Computed values

| Formula | Symmetry | System | Method | Remark | Result |
|---|---|---|---|---|---|
| PuPaRb$_{2}$Se$_{4}$ | P2/m, monoclinic | - | r2SCAN+rVV10 | - | magnetisation μ$_{0M}$ 0.32 T; spin polarisation at the Fermi level 100 % |
| Mg$_{14}$YCa | P$\bar{6}$m2, hexagonal | - | r²SCAN | metallic, and in good metals electrons carry most of the heat | Pugh ratio (K/G) 4.04; longitudinal wave velocity 4.97 km/s; transverse sound velocity 2.15 km/s; average elastic wave velocity v$_{m}$ 2.42 km/s; θ$_{D}$ 248 K; κ$_{ph}$,min 0.61 W m-1 K-1 |
| Bi$_{6}$Sr$_{4}$Se$_{13}$ | P2$_{1}$/m, monoclinic | - | r2SCAN+rVV10 | - | enthalpy of formation -1.12 eV atom⁻¹ |
| SrCuSn3 | Cmcm | 119Sn Mössbauer spectrum | r²SCAN | - | ⟨δ⟩ relative to CaSnO$_{3}$ or SnO$_{2}$ 2.05 mm/s |
| AlMo$_{2}$Si | P4mm, tetragonal | - | r²SCAN | - | modulus of rigidity 136 GPa; Young modulus 335 GPa; Poisson's coefficient ν 0.23; ρ 7.09 g cm⁻³; modulus of hydrostatic compression 206 GPa; universal anisotropy index (5G_V/G$_{R}$ + K$_{V}$/K$_{R}$ − 6) 0.28 |
| SnZnLa | P$\bar{6}$m2, hexagonal | - | r²SCAN | - | DOS at E$_{F}$ with SOC 0.62 per eV per atom |
| ZrY$_{3}$Sb$_{5}$ | P6$_{3}$/mcm, hexagonal | - | r2SCAN+rVV10 | - | mean Bader atomic volume of yttrium 16.6 Å3; mean Bader atomic volume of zirconium 15.8 Å3; mean Bader atomic volume of antimony 33.4 Å3 |
| Hf2Ta3Ru | P63/mmc | - | r²SCAN | - | Im ε$_{inter}$ at ħω = 0.5 eV 65; Im ε$_{inter}$ at ħω = 0.75 eV 55; Im ε$_{inter}$ at ħω = 1 eV 46; Im ε$_{inter}$ at ħω = 1.25 eV 49; Im ε$_{inter}$ at ħω = 1.5 eV 39; Im ε$_{inter}$ at ħω = 2 eV 33 |
| AlCu$_{2}$Pt$_{6}$ | P4$_{2}$/mnm, tetragonal | - | r²SCAN | - | average interband contribution to Im(ε) in the 800–2500 nm range 72 |
| KOs2O6 | Fd-3m | - | r²SCAN | - | V$_{zz}$(K) -0.88 ×10²¹ V/m²; K-site field-gradient asymmetry parameter 0.97; modulus of the potassium nuclear quadrupole coupling e²Qq/h 1.29 MHz; K NQR frequency ν$_{NQR}$ (highest line) 0.737 MHz; V$_{zz}$(O) 7.17 ×10²¹ V/m²; O-site field-gradient asymmetry parameter 0.28 |
| CuDyOSe | P4/nmm, tetragonal | - | r²SCAN | - | CBM effective mass 0.27 mₑ |
| PtNa$_{2}$TeO$_{6}$ | P$\bar{3}$1c, trigonal | - | r2SCAN shifted to the HSE06 gap | - | n$_{∞}$ 1.99; ion-clamped dielectric constant 3.98; index of refraction n for 589 nm light 2.05; zero-frequency electronic birefringence Δn(0) 0.182; Δn at 589 nm 0.208; Abbe number V$_{d}$ 25 |